Simulation summary

Crystal, Case, Theory, Remark, E_des of the gaseous product [eV]
amorphous SiO2 surface with a coverage of 4.1 OH/nm², "etch step (*O)SiF3 + PF5(g) → *OPF4 + SiF4(g) (PF5 breaking the last Si-O back bond; once the site has reacted with 2 HF), at the Si that starts bonded to F at 1.56, F at 1.57, F at 1.57 and O at 1.60 Å, whose 1.60 Å bond breaks, 1.45 nm² cell", rev-vdW-DF2//r2SCAN+rVV10, "not checked against measurements; a better way to the gas may need less; one patch of a glass that a learned potential made; one site of one small amorphous model; the surface is metastable, as it has a lower form", 0.19